DFT results

AgGa6Br6Cl5 (P1) | rev-vdW-DF2 | V/N 28.7 Å3/atom
Pd₂Se₃ (Pmmn, orthorhombic) | r2SCAN+rVV10 | net magnetic moment μ 0.00 μB/atom
Nb₂CTeSe (P3m1, trigonal), NSP calculation | r2SCAN+rVV10 | V/N 18.5 Å3/atom
Ca8Gd15MnO32 (C2/m) | HSE | calculated VBM–CBM gap 3.31 eV
YC₇ (C2/m, monoclinic) | r2SCAN+D4 | shear modulus G 95 GPa | E 236 GPa
KMg3Sn2Sb3O15 (P-3) | r2SCAN+rVV10 | volumetric mass density 5.48 g cm⁻³ | energy above the convex hull of competing phases 46 meV per atom | E_coh 4.75 eV/atom
KSr₃Ir₆O₁₉ (R3, rhombohedral) | r²SCAN | heat of formation -1.43 eV/atom
LiGd₂SiB₃O₁₀ (P2₁, monoclinic) | r²SCAN | heat of formation -3.08 eV/atom
silicon carbide (P6₃mc, hexagonal) | HSE | heat of formation -0.27 eV/atom [experiment: SiC (phase not stated): formation enthalpy -66.98 kJ/mol (298 K)]
Th₇Zr₃O₂₀ (P-1, triclinic) | r²SCAN | calculated VBM–CBM gap 4.64 eV
pyrochlore-type scandium disilicate, compare: structure | GGA-PBEsol | electronic band gap from the PBE functional revised for solids (PBEsol) 3.84 eV
Lu₅Co₆Ni₅ (Imm2, orthorhombic) | r²SCAN | largest atomic magnetic moment 1.77 μ_B | spontaneous magnetization 0.40 T | unsigned degree of spin polarisation at E_F 45 % | min(E_non-FM) − E_FM 14 meV per magnetic atom
Sc₂PS (R-3m, rhombohedral), (10-14) surface plane, slab: large | BEEF-vdW, on RPBE's structures | H adsorption energy (BEEF-vdW) 0.42 eV | E_ads of CO (BEEF-vdW) -0.59 eV | difference in adsorption energies (H minus CO) at the BEEF-vdW level 1.01 eV
Ti₂Co₂AlSi (P2₁/m, monoclinic), (101) surface plane | r²SCAN | surface energy per unit area 1.86 J/m2
monoclinic gallium oxide | an optimally tuned hybrid (PBE-based, with a spin-orbit correction) | calculated E_g^dir − E_g (optimally tuned hybrid) 0.00 eV
InAlO₃ (P6₃mc, hexagonal), (20-21) surface plane | r²SCAN (remark: may be polar) | surface energy per unit area 1.52 J/m2
HoPd₂Si (Pnma, orthorhombic) | r²SCAN (remark: 4f moments left out) | net magnetic moment μ 0.00 μB/atom [experiment: saturation moment per atom 1.92 μB (Fe3C type)]
K₂Os₂O₉ (C2/c, monoclinic) | r²SCAN | net magnetic moment μ 0.00 μB/atom
calcium pyroarsenate (P-1, triclinic), (001) surface plane | r²SCAN | surface energy per unit area 0.68 J/m2
SmPd₅Si (P4/mmm, tetragonal), (001) surface plane | RPBE | ΔE_O (RPBE) -0.96 eV | RPBE-calculated adsorption energy E_ads for CO -1.24 eV | relative adsorption energy E_ad(O) − E_ad(CO) at the RPBE level 0.27 eV
V₁₆Cd₈C₁₁ (P2/m, monoclinic) | r²SCAN | calculated VBM–CBM gap 0.00 eV
Y₂ThNi₂ (Immm, orthorhombic), Hᵢ | r²SCAN | binding energy of a single interstitial H atom 0.83 eV | ΔV_rel(H_i) 6.3 Å3 | change in the cell's net magnetic moment due to a single hydrogen interstitial 0.82 μ_B
TiVB₃ (Cmcm, orthorhombic), (131) surface plane | GGA-PBEsol | surface energy per unit area 3.52 J/m2
ThSi2N2 (P-3m1), neutral N vacancy | r2SCAN+D4 | ΔM_tot per vacancy 0.00 μ_B
Na₃Ga₃Te₂O₁₂ (P2, monoclinic) | r²SCAN | net magnetic moment μ 0.00 μB/atom
Na₂MoO₂F₄·H₂O (P2₁2₁2₁, orthorhombic) | r2SCAN+rVV10 | heat of formation -2.33 eV/atom
Ta₅Au₄C₃ (P-3m1, trigonal) | r²SCAN | volumetric mass density 16.17 g cm⁻³ | energy above the convex hull of competing phases 9 meV per atom | E_coh 6.82 eV/atom | electronic DOS g(E_F) 0.28 per eV per atom
Sc2NiGa2 (Amm2), (106) surface, no spin | r²SCAN | surface energy per unit area 1.40 J/m2
BaAlAsO (Cmcm, orthorhombic) | r²SCAN | V/N 21.0 Å3/atom
NiHf₁₁O₂₄ (P1, triclinic) | r²SCAN | bulk elastic modulus 223 GPa
YBi6Te5 (P-3m1) | r2SCAN+D4 | shear modulus G 14 GPa | E 37 GPa
YPd₅Bi₂ (I4/mmm, tetragonal) | r²SCAN | degree of current spin polarization (negative when minority-spin dominated) 0.00 %